fluorinated m-ZrO₂(-111) with 18.0 F/nm², reaction Zr* + pyridine(g) → Zr(py)* (py = pyridine) at a top Zr atom (originally bonded to already come out onto the surface, 6.4 Å from its site, and has 6 F), reconstructed surface, 1.33 nm² cell by r2SCAN+rVV10 (remark: not checked against measurements; includes a rearrangement of the surface; the surface has many rebuilt forms, and lower ones may exist; the surface is metastable, as it has a lower form) → reaction energy of the ligand's uptake -1.74 eV
fluorinated m-HfO₂(-111) with 18.3 F/nm², reaction Hf* + CO(g) → Hf(CO)* at a top Hf atom (originally bonded to already come out onto the surface, 6.3 Å from its site, and has 6 F), reconstructed surface, 1.31 nm² cell by r2SCAN+rVV10 (remark: not checked against measurements; a state may be metastable; the surface has many rebuilt forms, and lower ones may exist; the surface is metastable, as it has a lower form) → reaction energy of the ligand's uptake -0.35 eV
clean α-Al₂O₃(0001), reaction Al(dmae)2* + Hdmae(g) → Al(dmae)3* + H* (on O) (dmae = 2-dimethylaminoethoxide) at a top Al atom (originally bonded to 3 O), cell area 1.37 nm² by RPBE//r2SCAN+rVV10 (remark: not checked against measurements; a state may be metastable; crowded by its periodic images) → reaction energy of the ligand's uptake 0.21 eV
amorphous form of HfF₄, reaction Hf(hfac)3* + F* + Hhfac(g) → Hf(hfac)4* + HF(g) at a top Hf atom (originally bonded to 6 F), cell area 1.39 nm² by r2SCAN+rVV10 (remark: not checked against measurements; a state may be metastable; crowded by its periodic images; includes a rearrangement of the surface; one site of one small amorphous model) → reaction energy of the ligand's uptake 0.37 eV
α-AlF₃(01-12) with a single AlF₃ ad-unit, reaction Al(HCOO)2* + F* + HCOOH(g) → Al(HCOO)3* + HF(g) at the added Al atom (originally bonded to 5 F), cell area 1.92 nm² by HSE06-D3(BJ)//r2SCAN+rVV10 (remark: not checked against measurements; a state may be metastable) → reaction energy of the ligand's uptake 0.32 eV
(110)-oriented ZnF₂ surface, reaction Zn(acac)* + F* + Sn(acac)2(g) → Zn(acac)2* + SnF(acac)(g) at a top Zn atom (originally bonded to 5 F), cell area 1.65 nm² by HSE06-D3(BJ)//r2SCAN+rVV10 (remark: not checked against measurements; a state may be metastable; crowded by its periodic images) → reaction energy of the ligand's uptake 0.35 eV
fluorinated m-ZrO₂(-111) with 18.0 F/nm², reaction Zr(CH3)2* + F* + CH4(g) → Zr(CH3)3* + HF(g) at a top Zr atom (originally bonded to already come out onto the surface, 6.4 Å from its site, and has 6 F), reconstructed surface, 1.33 nm² cell by ωB97M-V//r2SCAN+rVV10 (remark: not checked against measurements; includes a rearrangement of the surface; the surface has many rebuilt forms, and lower ones may exist; the surface is metastable, as it has a lower form) → reaction energy of the ligand's uptake 2.65 eV
(01-12)-oriented InF₃ surface, reaction In(CH3)* + F* + CH4(g) → In(CH3)2* + HF(g) at a top In atom (originally bonded to 6 F), cell area 1.17 nm² by ωB97M-V//r2SCAN+rVV10 (remark: not checked against measurements; a state may be metastable) → reaction energy of the ligand's uptake 1.77 eV
GaN(0001), with three F for every four top Ga atoms, reaction Ga(CH3)* + F* + Al(CH3)3(g) → Ga(CH3)2* + AlF(CH3)2(g) at a top Ga atom (originally bonded to 3 N and 3 F), cell area 1.40 nm² by RPBE//r2SCAN+rVV10 (remark: not checked against measurements; a state may be metastable; the polar slab has an unscreened field) → reaction energy of the ligand's uptake 0.90 eV
(10-14)-oriented CoCl₂ surface, reaction Co(NMe3)* + NMe3(g) → Co(NMe3)2* at a top Co atom (originally bonded to 5 Cl), cell area 1.49 nm² by HSE06-D3(BJ)//r2SCAN+rVV10 (remark: not checked against measurements) → reaction energy of the ligand's uptake -0.24 eV
fivefold-coordinated site on ScF₃(100), reaction Sc* + F* + Ga(NMe2)3(g) → Sc(NMe2)* + GaF(NMe2)2(g) at a top Sc atom (originally bonded to 5 F), cell area 1.62 nm² by RPBE//r2SCAN+rVV10 (remark: not checked against measurements; a state may be metastable) → reaction energy of the ligand's uptake 0.83 eV
(111)-oriented CaF₂ surface, reaction CaCl* + F* + SiCl4(g) → CaCl2* + SiFCl3(g) at a top Ca atom (originally bonded to 7 F), cell area 1.52 nm² by ωB97M-V//r2SCAN+rVV10 (remark: not checked against measurements) → reaction energy of the ligand's uptake -0.64 eV
fivefold-coordinated site on GaF₃(01-12), reaction Ga(NH3)* + NH3(g) → Ga(NH3)2* at a top Ga atom (originally bonded to 5 F), cell area 2.01 nm² by r2SCAN+rVV10 (remark: not checked against measurements; a state may be metastable) → reaction energy of the ligand's uptake -0.37 eV
β-phase ZrF₄(100), reaction Zr(C2H5)* + F* + Zn(C2H5)2(g) → Zr(C2H5)2* + ZnF(C2H5)(g) at a top Zr atom (originally bonded to 6 F), cell area 1.54 nm² by HSE06-D3(BJ)//r2SCAN+rVV10 (remark: not checked against measurements) → reaction energy of the ligand's uptake 1.46 eV
Mo(110) with an adatom, reaction Mo(CO)3* + CO(g) → Mo(CO)4* at the added Mo atom (originally bonded to 4 Mo), cell area 1.75 nm² by r2SCAN+rVV10 (remark: not checked against measurements; a state may be metastable; a structure isn't fully relaxed) → reaction energy of the ligand's uptake -1.54 eV
fluorinated (10-10)-oriented wurtzite ZnO, fluorine areal density 11.9×10¹⁴ cm⁻², reaction Zn* + F* + Al(CH3)3(g) → Zn(CH3)* + AlF(CH3)2(g) at a top Zn atom (originally bonded to 4 F and 1 O), cell area 1.34 nm² by HSE06-D3(BJ)//r2SCAN+rVV10 (remark: not checked against measurements; the surface is metastable, as it has a lower form) → reaction energy of the ligand's uptake -0.60 eV
fluorinated β-phase Ga₂O₃(010) with 11.6 F per square nanometre, reaction Ga(acac)2* + F* + Sn(acac)2(g) → Ga(acac)3* + SnF(acac)(g) at a top Ga atom (originally bonded to 3 F and 2 O), cell area 1.37 nm² by ωB97M-V//r2SCAN+rVV10 (remark: not checked against measurements; a state may be metastable; crowded by its periodic images; the surface is metastable, as it has a lower form) → reaction energy of the ligand's uptake 0.17 eV
Y₂O₃ (bixbyite), (111) surface, no adsorbates, reaction Y(hfac)2* + Hhfac(g) → Y(hfac)3* + H* (on O) at a top Y atom (originally bonded to 5 O), cell area 1.94 nm² by r2SCAN+rVV10 (remark: not checked against measurements; a state may be metastable) → reaction energy of the ligand's uptake -2.69 eV
clean SnO₂(110) (rutile), reaction Sn(CH3COO)* + CH3COOH(g) → Sn(CH3COO)2* + H* (on O) at a top Sn atom (originally bonded to 5 O), cell area 1.29 nm² by ωB97M-V//r2SCAN+rVV10 (remark: not checked against measurements; a state may be metastable; sensitive to the slab's thickness) → reaction energy of the ligand's uptake -0.92 eV
β-phase ZrF₄(-111), reaction Zr(acac)* + F* + Hacac(g) → Zr(acac)2* + HF(g) at a top Zr atom (originally bonded to 6 F), cell area 1.80 nm² by r2SCAN+rVV10 (remark: not checked against measurements) → reaction energy of the ligand's uptake 0.01 eV
delta-ZnCl₂ (100), reaction Zn* + pyridine(g) → Zn(py)* (py = pyridine) at a top Zn atom (originally bonded to 4 Cl), cell area 1.82 nm² by HSE06-D3(BJ)//r2SCAN+rVV10 (remark: not checked against measurements) → reaction energy of the ligand's uptake -0.86 eV
(100)-oriented AgCl surface, reaction Ag* + Cl* + Hacac(g) → Ag(acac)* + HCl(g) at a top Ag atom (originally bonded to 4 Cl), cell area 1.81 nm² by rev-vdW-DF2//r2SCAN+rVV10 (remark: not checked against measurements; the whole slab distorted, so it may not be the real surface) → reaction energy of the ligand's uptake 0.82 eV
Sc₂O₃ (bixbyite), (111) surface, no adsorbates, reaction Sc(HCOO)2* + HCOOH(g) → Sc(HCOO)3* + H* (on O) at a top Sc atom (originally bonded to 5 O), cell area 1.67 nm² by r2SCAN+rVV10 (remark: not checked against measurements; a state may be metastable; the last uptake includes an O atom's return to its site) → reaction energy of the ligand's uptake -1.74 eV
(001)-oriented CuCl₂ surface, reaction Cu* + Cl* + HBr(g) → CuBr* + HCl(g) at a top Cu atom (originally bonded to 4 Cl), cell area 1.67 nm² by rev-vdW-DF2//r2SCAN+rVV10 (remark: not checked against measurements; a lower magnetic state may exist; its electronic state is in doubt) → reaction energy of the ligand's uptake -0.16 eV
(10-14)-oriented NiCl₂ surface, reaction Ni* + Cl* + Hdmae(g) → Ni(dmae)* + HCl(g) (dmae = 2-dimethylaminoethoxide) at a top Ni atom (originally bonded to 5 Cl), cell area 1.44 nm² by r2SCAN+rVV10 (remark: not checked against measurements) → reaction energy of the ligand's uptake -0.74 eV
amorphous form of HfOF₂, reaction Hf(CH3)* + F* + CH4(g) → Hf(CH3)2* + HF(g) at a top Hf atom (originally bonded to 6 F), cell area 1.39 nm² by HSE06-D3(BJ)//r2SCAN+rVV10 (remark: not checked against measurements; one site of one small amorphous model) → reaction energy of the ligand's uptake 2.50 eV
(10-14)-oriented MgCl₂ surface, reaction Mg* + Cl* + HI(g) → MgI* + HCl(g) at a top Mg atom (originally bonded to 5 Cl), cell area 1.56 nm² by r2SCAN+rVV10 (remark: not checked against measurements) → reaction energy of the ligand's uptake 0.13 eV
(110)-oriented MgF₂ surface, reaction Mg* + TMEDA(g) → Mg(TMEDA)* (TMEDA = tetramethylethylenediamine) at a top Mg atom (originally bonded to 5 F), cell area 1.58 nm² by HSE06-D3(BJ)//r2SCAN+rVV10 (remark: not checked against measurements) → reaction energy of the ligand's uptake -2.16 eV
amorphous form of AlOF, reaction Al* + CO(g) → Al(CO)* at a top Al atom (originally bonded to 4 F and 2 O), reconstructed surface, 1.39 nm² cell by RPBE//r2SCAN+rVV10 (remark: not checked against measurements; a state may be metastable; one site of one small amorphous model) → reaction energy of the ligand's uptake 0.51 eV
Rh(111) with an adatom, reaction RhCl2* + CO(g) → RhCl2(CO)* at the added Rh atom (originally bonded to 3 Rh), 1.55 nm² cell by rev-vdW-DF2//r2SCAN+rVV10 (remark: not checked against measurements; a state may be metastable; its electronic state is in doubt; r2SCAN+rVV10's magnetism here may be an artefact) → reaction energy of the ligand's uptake -1.79 eV
(001)-oriented SnF₄ surface, reaction Sn* + pyridine(g) → Sn(py)* (py = pyridine) at a top Sn atom (originally bonded to 6 F), cell area 1.65 nm² by rev-vdW-DF2//r2SCAN+rVV10 (remark: not checked against measurements) → reaction energy of the ligand's uptake -1.98 eV
β-Si₃N₄(0001) with F and NH coverages of 6.0 and 6.0 nm⁻², respectively, reaction Si* + F* + Al(CH3)3(g) → Si(CH3)* + AlF(CH3)2(g) at a top Si atom (originally bonded to 3 N and 1 F), cell area 1.50 nm² by r2SCAN+rVV10 (remark: not checked against measurements) → reaction energy of the ligand's uptake -0.38 eV